DFT results

Q: What does hybrid DFT (HSE06) give for a neutral N_i center in rhombohedral Pd4In3Al (space group R3, No. 146) (32-atom cell) (remark: doubtful)?
A: The DOS within ~0.4 eV of EF is 0.207 states/eV per atom.